Calculated properties

Zn₂GePbAs₄ (I4̄2m, tetragonal) was studied in mBEEF (remark: doubtful: it includes the strain energy of another functional's geometry), where its E_form equals -0.16 eV per atom.

V2TiZr2N5 (R3m) was studied in r2SCAN, where its E_form equals -1.60 eV per atom.

Mg₄Pd₃Zn (R3̄m, rhombohedral) was studied in optPBE-vdW, where its E_form equals -0.60 eV per atom.

Experimentally, NbAl3 (I4/mmm) has a formation enthalpy of -28.4 kcal/mol (298 K). Within HSE06, NbAl3 (Pmm2) (remark: doubtful: it includes the strain energy of another functional's geometry) is found to have an E_form of -0.31 eV per atom.

Within AM05, Zr2BiAs (R-3m) is found to have an E_form of -0.77 eV per atom.

Within MACE-MPA-0 (machine-learned potential), Nb₃Mo₂Co (Cmmm, orthorhombic) is found to have an E_form of -0.09 eV per atom.

Within PBEsol, MoAl₅ (R32, rhombohedral) is found to have an E_form of -0.24 eV per atom.

CsAuHgTe₂ (Cmme, orthorhombic) was studied in PBEsol, where its E_form equals -0.43 eV per atom.

Fe₂MnB₂ (P4/mbm, tetragonal) was studied in SevenNet-0 (machine-learned potential) (remark: doubtful: it relaxed to a cell whose proportions differ from the given one's by over 8%), where its E_form equals -0.34 eV per atom.

LiScZrCoCu₂Al₃ (Pm, monoclinic) was studied in BEEF-vdW, where its E_form equals -0.33 eV per atom.

Within PBEsol, InAuSn (I4/mmm, tetragonal) is found to have an E_form of -0.10 eV per atom.

Within N12, BaSrTl₄O₄ (P2/m, monoclinic) (remark: doubtful: it includes the strain energy of another functional's geometry) is found to have an E_form of -1.36 eV per atom.

Pb₂CuWO₆ (Fm3̄m, cubic) was studied in r2SCAN, where its E_form equals -1.57 eV per atom.

InGa₂Se₄ (P4̄2m, tetragonal) was studied in PBEsol, where its E_form equals -0.44 eV per atom.

Within PET-MAD-S 1.6 (machine-learned potential), ZnTiF6 (R-3) is found to have an E_form of -3.30 eV per atom.

In the lab, CdSiAs2 (I-42d) shows a formation enthalpy of -74.5 kJ/mol. Within PBEsol, chalcopyrite cadmium silicon arsenide (I4̄2d, tetragonal) is found to have an E_form of -0.09 eV per atom.

Within PBEsol, MgLu2B6 (P6/mmm) (P6/mmm order with 33% unlike pairs) is found to have an E_form of -0.53 eV per atom.

Sc4In2AlN7 (I4mm) was studied in revTPSS (remark: doubtful: it includes the strain energy of another functional's geometry), where its E_form equals -1.19 eV per atom.

Within r2SCAN, Co₄Ga₃Sn (R3̄m, rhombohedral) is found to have an E_form of -0.06 eV per atom.

Within HSE06, CdZn₃Te₄ (P4̄m2, tetragonal) (remark: doubtful: it includes the strain energy of another functional's geometry) is found to have an E_form of -0.59 eV per atom.

Within PET-MAD-S 1.6 (machine-learned potential), Na₂LaYS₄ (I4̄m2, tetragonal) is found to have an E_form of -2.16 eV per atom.

Within LDA, SrPtO₃ (Cmcm, orthorhombic) (remark: doubtful: it includes the strain energy of another functional's geometry) is found to have an E_form of -1.89 eV per atom.

Within HSE06, NiAgSn₂ (P2₁/m, monoclinic) is found to have an E_form of -0.01 eV per atom.

Within r2SCAN, AgCuPdSn (Pmmm, orthorhombic) is found to have an E_form of -0.12 eV per atom.